Simulation summary

formula & symmetry & functional & remark & enthalpy of formation [eV atom⁻¹] \\
\hline
CdInAlO$_4$ & Imma & GGA-PBE & - & -1.9 \\
TaSnSe$_4$ & P$\bar{3}$m1 & PBE+D3(BJ) & - & -0.5 \\
CsAlSiO$_4$ & Pnc2 & SevenNet-l3i5 (machine-learned potential) & - & -2.7 \\
HfCrNO & R3m & LAK & doubtful: it includes the strain energy of another functional's geometry & -1.5 \\